Calculated properties

crystal  case  functional  remark  result
the sublimation In2(mmp)2(Me)4(s) → In2(mmp)2(Me)4(g)  molecular crystal, space group P21/c, 2 formula units per primitive cell  rev-vdW-DF2  this method missed its lab check on differences between like compounds; this functional's sublimation energies depend on the pseudopotentials  ΔE_sub (static, no vibrations) 120.5 kJ mol⁻¹; molar enthalpy of sublimation at T = 298 K, taken as the electronic sublimation energy minus 2RT 115.6 kJ mol⁻¹; energy required to separate the crystal into isolated molecules frozen at their crystal geometry 124.2 kJ mol⁻¹; ΔE_intra (crystal conformation → relaxed gas-phase conformation) -3.7 kJ mol⁻¹
solid In(Me)3  molecular solid crystallizing in P42/n, primitive cell containing 8 formula units  PBE0-D4//rev-vdW-DF2  the same calculation in rev-vdW-DF2 missed its lab check on differences between like compounds; the crystal has an imaginary mode  ΔE_sub (static, no vibrations) 70.1 kJ mol⁻¹; Δ_subH at 298 K 62.0 kJ mol⁻¹; D4 dispersion correction to the static sublimation energy 54.0 kJ mol⁻¹
solid Hf(C8H14NO2)2(OiPr)2 (C8H14NO2 has SMILES CCN(CC)C(=O)C=C(C)[O-])  hypothetical molecular crystal isostructural with its zirconium counterpart, space group P21/c, 4 formula units per primitive cell  rev-vdW-DF2  this method missed its lab check on differences between like compounds; this functional's sublimation energies depend on the pseudopotentials  ΔE_sub (static, no vibrations) 181.0 kJ mol⁻¹; molar enthalpy of sublimation at T = 298 K, taken as the electronic sublimation energy minus 2RT 176.0 kJ mol⁻¹; energy required to separate the crystal into isolated molecules frozen at their crystal geometry 196.5 kJ mol⁻¹; ΔE_intra (crystal conformation → relaxed gas-phase conformation) -15.5 kJ mol⁻¹
sublimation 1/2 Zr2(NMe2)6I2(s) → ZrC6H18IN3(g)  molecular solid crystallizing in P-1, primitive cell containing 2 formula units  r²SCAN+rVV10//rev-vdW-DF2  the same calculation in rev-vdW-DF2 missed its lab check on differences between like compounds  ΔE_sub (static, no vibrations) 135.2 kJ mol⁻¹; molar enthalpy of sublimation at T = 298 K, taken as the electronic sublimation energy minus 2RT 130.2 kJ mol⁻¹
solid Mo(C16H20)H2 (C16H20 has SMILES CC(C)(c1ccc[cH-]1)C(C)(C)c1ccc[cH-]1)  molecular solid crystallizing in C2/c, primitive cell containing 4 formula units  PBE0-D4//rev-vdW-DF2  the same calculation in rev-vdW-DF2 missed its lab check on differences between like compounds  ΔE_sub (static, no vibrations) 107.3 kJ mol⁻¹; molar enthalpy of sublimation at T = 298 K, taken as the electronic sublimation energy minus 2RT 102.3 kJ mol⁻¹; D4 dispersion correction to the static sublimation energy 111.5 kJ mol⁻¹
solid Cu(hfac)2  molecular crystal, SG P-1, 1 f.u./primitive cell  r²SCAN-D4//rev-vdW-DF2  the same calculation in rev-vdW-DF2 missed its lab check on differences between like compounds  ΔE_sub (static, no vibrations) 120.4 kJ mol⁻¹; Δ_subH at 298 K 114.6 kJ mol⁻¹; D4 dispersion correction to the static sublimation energy 67.5 kJ mol⁻¹
solid Mo(C6H6)2  molecular crystal, space group Pa-3, 4 formula units per primitive cell, hypothetical packing copied from the Cr analogue  r²SCAN+rVV10//rev-vdW-DF2  the same calculation in rev-vdW-DF2 missed its lab check on differences between like compounds; the crystal wasn't fully relaxed  ΔE_sub (static, no vibrations) 105.2 kJ mol⁻¹; Δ_subH at 298 K 100.4 kJ mol⁻¹
solid Rh(C6H10O)(C5H5) (C6H10O has SMILES C=CCOCC=C)  molecular crystal, space group P21/c, 4 formula units per primitive cell, hypothetical packing copied from the Co analogue  r²SCAN-D4//rev-vdW-DF2  the same calculation in rev-vdW-DF2 missed its lab check on differences between like compounds  ΔE_sub (static, no vibrations) 97.4 kJ mol⁻¹; molar enthalpy of sublimation at T = 298 K, taken as the electronic sublimation energy minus 2RT 92.4 kJ mol⁻¹; D4 dispersion correction to the static sublimation energy 58.8 kJ mol⁻¹